When Ni2Pd3 (space group #123) is calculated with r2SCAN+DMFT at 600 K with a fixed double counting, paramagnetic, the paramagnet's gap by DMFT is 0.0 eV, the largest instantaneous local moment along one axis by DMFT is 1.06 μB and the paramagnet's largest lasting local moment along one axis by DMFT is 0.63 μB. We ran PBEsol+DMFT at 600 K, paramagnetic on Rh3V2O10 (space group P42/mnm) (double counting: following, bands: pbesol, kelvin: 600) and found that its paramagnet's gap by DMFT is 0.0 eV, its paramagnet's largest lasting local moment along one axis by DMFT is 0.26 μB and its largest instantaneous local moment along one axis by DMFT is 1.38 μB. We ran PBEsol+DMFT at 600 K with a fixed double counting, paramagnetic on Sc2ZrFe3Ge3 (space group #62) (double counting: fixed, bands: pbesol, kelvin: 600) and found that its paramagnet's gap by DMFT is 0.0 eV, its paramagnet's largest lasting local moment along one axis by DMFT is 1.68 μB and its largest instantaneous local moment along one axis by DMFT is 2.28 μB. We ran PBEsol+DMFT at 600 K with U = 4.5 eV, paramagnetic on Cs2MoCl6 (space group #225) (u: 4.5, double counting: following, bands: pbesol, kelvin: 600) and found that its paramagnet's gap by DMFT is 0.0 eV, its paramagnet's largest lasting local moment along one axis by DMFT is 1.88 μB and its largest instantaneous local moment along one axis by DMFT is 2.28 μB. We ran r2SCAN+DMFT at 600 K with a fixed double counting, paramagnetic on V4SiC3 (space group #194) and found that its paramagnet's gap by DMFT is 0.0 eV, its mass enhancement by DMFT is 1.18, its electronic heat capacity coefficient γ by DMFT, per formula unit is 16.0 mJ/(mol K²), its largest instantaneous local moment along one axis by DMFT is 1.76 μB and its paramagnet's largest lasting local moment along one axis by DMFT is 0.17 μB. We ran PBEsol+DMFT at 600 K with a fixed double counting, paramagnetic on V2CrAl (space group #216) (double counting: fixed, bands: pbesol, kelvin: 600) and found that its paramagnet's gap by DMFT is 0.0 eV, its mass enhancement by DMFT is 2.10, its electronic heat capacity coefficient γ by DMFT, per formula unit is 43.2 mJ/(mol K²), its paramagnet's largest lasting local moment along one axis by DMFT is 1.34 μB and its largest instantaneous local moment along one axis by DMFT is 2.52 μB. When LaMoO3 (space group #62) (double counting: following, kelvin: 600) is calculated with r2SCAN+DMFT at 600 K, paramagnetic, the paramagnet's gap by DMFT is 1.4 eV, the paramagnet's largest lasting local moment along one axis by DMFT is 2.66 μB and the largest instantaneous local moment along one axis by DMFT is 2.85 μB. When Ti15FeC16 (space group #229) (double counting: fixed, bands: pbesol, kelvin: 600) is calculated with PBEsol+DMFT at 600 K with a fixed double counting, paramagnetic, the paramagnet's gap by DMFT is 0.0 eV, the mass enhancement by DMFT is 1.86, the electronic heat capacity coefficient γ by DMFT, per formula unit is 71.5 mJ/(mol K²), the paramagnet's largest lasting local moment along one axis by DMFT is 1.26 μB and the largest instantaneous local moment along one axis by DMFT is 2.00 μB. When Fe5Al4 (space group I4/mmm) is calculated with r2SCAN+DMFT at 600 K with a fixed double counting, paramagnetic, the paramagnet's gap by DMFT is 0.0 eV, the largest instantaneous local moment along one axis by DMFT is 2.31 μB and the paramagnet's largest lasting local moment along one axis by DMFT is 1.78 μB. When CaVN2 (space group P4/nmm) (double counting: following, bands: r2scan, kelvin: 600) is calculated with r2SCAN+DMFT at 600 K, paramagnetic, the paramagnet's gap by DMFT is 0.0 eV, the paramagnet's largest lasting local moment along one axis by DMFT is 0.87 μB and the largest instantaneous local moment along one axis by DMFT is 1.69 μB. When NaMg5Ni2O8 (space group #71) (double counting: fixed, bands: r2scan, kelvin: 600) is calculated with r2SCAN+DMFT at 600 K with a fixed double counting, paramagnetic, the paramagnet's gap by DMFT is 0.0 eV, the paramagnet's largest lasting local moment along one axis by DMFT is 1.82 μB and the largest instantaneous local moment along one axis by DMFT is 1.87 μB. We ran r2SCAN+DMFT at 600 K with a fixed double counting, paramagnetic on Cr2Hg2C (space group #164) (double counting: fixed, bands: r2scan, kelvin: 600) and found that its paramagnet's gap by DMFT is 0.0 eV, its paramagnet's largest lasting local moment along one axis by DMFT is 1.02 μB and its largest instantaneous local moment along one axis by DMFT is 2.26 μB.